[DFT-r2SCAN] In2S2Se, Sb_Se center in a sheet, 11.1% Sb (remark: doubtful): net spin magnetisation per cell = 1 Bohr magnetons
[DFT-r2SCAN] Ga7P3As3Sb (Cm, No. 8), V_Ga (q = 0) center (site 6 of 7), 42-atom cell (remark: doubtful): net spin magnetisation per cell = 0.250 Bohr magnetons, largest local magnetic moment (spin contribution) = 0.105 Bohr magnetons
[DFT-PBEsol] Ag4Cl3Br (I-42m, No. 121), Te_Cl center (site 2 of 2), 1 in 12 (remark: doubtful): net spin magnetisation per cell = 0.333 Bohr magnetons, largest local magnetic moment (spin contribution) = 0.080 Bohr magnetons
[r²SCAN+rVV10] Ba2SnTe3 (P-1), P substituting for Te (5-fold site), 1 in 18: net spin magnetisation per cell = 1 Bohr magnetons, largest local magnetic moment (spin contribution) = 0.155 Bohr magnetons
[r²SCAN+D3(BJ)] MgP2H10O10 (P-1, No. 2), Te_P center, 1 in 4: net spin magnetisation per cell = 1 Bohr magnetons, largest local magnetic moment (spin contribution) = 0.102 Bohr magnetons
[DFT-PBEsol] NiFe15 (Pm-3m, No. 221), V_Fe (q = 0) center (site 4 of 4), 32-atom cell (remark: doubtful): net spin magnetisation per cell = 66.1 Bohr magnetons
[rev-vdW-DF2] Mo4S5Se3 (P3m1), Sb substituting for S (site 1 of 5), 6.67% Sb (remark: doubtful): net spin magnetisation per cell = 0.196 Bohr magnetons, largest local magnetic moment (spin contribution) = 0.024 Bohr magnetons
[DFT-PBEsol] tetragonal STO, Sc_Sr center, 1 in 8 (remark: doubtful): net spin magnetisation per cell = 0.141 Bohr magnetons, largest local magnetic moment (spin contribution) = 0.013 Bohr magnetons
[B3LYP] B4P3Sb (Amm2, No. 38), V_P (q = 0) center (site 1 of 2), 64-atom cell: net spin magnetisation per cell = 1 Bohr magnetons, largest local magnetic moment (spin contribution) = 0.206 Bohr magnetons
[DFT-PBEsol] Ni2PtMn (I-4m2, No. 119), Cu_Mn center, 1 in 8 (remark: doubtful): net spin magnetisation per cell = 0.939 Bohr magnetons
[DFT-PBEsol] AuK3Se2 (R-3c, No. 167), Se_Au (q = 0) center, 24-atom cell: net spin magnetisation per cell = 1 Bohr magnetons, largest local magnetic moment (spin contribution) = 0.239 Bohr magnetons
[r²SCAN+rVV10] CrCaF5 (C2/c, No. 15), Lu_Ca center, 1 in 4: net spin magnetisation per cell = 13 Bohr magnetons, largest local magnetic moment (spin contribution) = 2.625 Bohr magnetons
[DFT-PBEsol] lithium indium diphosphate (P21, No. 4), Sn_In center, 1 in 4: net spin magnetisation per cell = 1 Bohr magnetons, largest local magnetic moment (spin contribution) = 0.243 Bohr magnetons
[DFT-PBEsol] Co5Ta4Sb5 (I-4, No. 82), V_Ta (q = 0) center, 28-atom cell: net spin magnetisation per cell = 1 Bohr magnetons, largest local magnetic moment (spin contribution) = 0.406 Bohr magnetons
[DFT-HSE06] Al3BP2As2 (R3m, No. 160), V_B (q = 0) center, 32-atom cell (remark: doubtful): net spin magnetisation per cell = 0.251 Bohr magnetons, largest local magnetic moment (spin contribution) = 0.030 Bohr magnetons
[TASK] In8Te2Se3S3, N_Se center (site 3 of 3) in a sheet, 1 in 6: net spin magnetisation per cell = 1 Bohr magnetons, largest local magnetic moment (spin contribution) = 0.546 Bohr magnetons
[vdW-DF2] Ba2MgUO6 (Fm-3m), F substituting for O, 1 in 18: net spin magnetisation per cell = 1 Bohr magnetons, largest local magnetic moment (spin contribution) = 0.703 Bohr magnetons
[DFT-PBEsol] O1-nickel dioxide (P-3m1, No. 164), Co_Ni center, 1 in 18: net spin magnetisation per cell = 1 Bohr magnetons, largest local magnetic moment (spin contribution) = 0.702 Bohr magnetons
[DFT-PBEsol] TiPd6Ni (P4/mmm), neutral Pd vacancy (site 2 of 2), 32-atom cell (remark: doubtful: the cells may be in different spin or electronic states, so their differences needn't come from the stated change): net spin magnetisation per cell = 0.174 Bohr magnetons
[DFT-r2SCAN] Al2GaSc2N5 (R3m, No. 160), V_Sc (q = 0) center (site 2 of 2), 40-atom cell (remark: doubtful: the moment doesn't fit the electron count, so bands are partly filled on this k-mesh): net spin magnetisation per cell = 2.133 Bohr magnetons, largest local magnetic moment (spin contribution) = 0.321 Bohr magnetons
[DFT-r2SCAN] Ag4TeO4S (P213, No. 198), I_S center, 1 in 4: net spin magnetisation per cell = 1 Bohr magnetons, largest local magnetic moment (spin contribution) = 0.184 Bohr magnetons
[DFT-r2SCAN] magnesium aluminum oxide (Cmcm, No. 63), P_Mg center, 1 in 10: net spin magnetisation per cell = 1 Bohr magnetons, largest local magnetic moment (spin contribution) = 0.272 Bohr magnetons
[DFT-PBEsol] Cs5H4Br (C2/m, No. 12), V_H (q = 0) center (site 1 of 2), 30-atom cell: net spin magnetisation per cell = 1 Bohr magnetons, largest local magnetic moment (spin contribution) = 0.022 Bohr magnetons
[DFT-PBEsol] Ba2FeTaO6 (Fm-3m), Mn substituting for Fe, 1 in 4 (remark: not the ground state; doubtful: the moment doesn't fit the electron count, so bands are partly filled on this k-mesh): net spin magnetisation per cell = 18.26 Bohr magnetons, largest local magnetic moment (spin contribution) = 3.878 Bohr magnetons
[DFT-PBEsol] Cr3InMg2S8 (R-3m, No. 166), Ag_Mg center, 1 in 4 (remark: not the ground state): net spin magnetisation per cell = 17 Bohr magnetons, largest local magnetic moment (spin contribution) = 2.746 Bohr magnetons
[DFT-r2SCAN] GaIn3Se3S, S_In (q = 0) center (next to 1 Ga and 3 Se) in a sheet, 32-atom cell: net spin magnetisation per cell = 1 Bohr magnetons, largest local magnetic moment (spin contribution) = 0.497 Bohr magnetons
[r²SCAN+D3(BJ)] Ruddlesden-Popper barium orthostannate (I4/mmm, No. 139), Ir_Sn center, 1 in 5: net spin magnetisation per cell = 1 Bohr magnetons, largest local magnetic moment (spin contribution) = 0.513 Bohr magnetons
[DFT-HSE06] Co3AsO8 (R-3m), neutral As vacancy, 48-atom cell: net spin magnetisation per cell = 13 Bohr magnetons, largest local magnetic moment (spin contribution) = 0.963 Bohr magnetons
[LAK] magnesium orthosilicate (P-3m1, No. 164), Ta_Mg center (site 1 of 2), 1 in 8: net spin magnetisation per cell = 3 Bohr magnetons, largest local magnetic moment (spin contribution) = 1.994 Bohr magnetons
[GAM] pyrochlore Mn2Sc2O7, Cr_Mn center, 1 in 8: net spin magnetisation per cell = 23 Bohr magnetons, largest local magnetic moment (spin contribution) = 3.058 Bohr magnetons
[TASK] GaAl2BP4 (P3m1), neutral Ga-on-P antisite (next to 1 B), 32-atom cell (remark: doubtful: the moment doesn't fit the electron count, so bands are partly filled on this k-mesh): net spin magnetisation per cell = 0.625 Bohr magnetons, largest local magnetic moment (spin contribution) = 0.118 Bohr magnetons
[DFT-r2SCAN] Ag3RbSe2 (P-3m1, No. 164), As_Se center, 1 in 12 (remark: doubtful: the moment doesn't fit the electron count, so bands are partly filled on this k-mesh): net spin magnetisation per cell = 0.845 Bohr magnetons, largest local magnetic moment (spin contribution) = 0.235 Bohr magnetons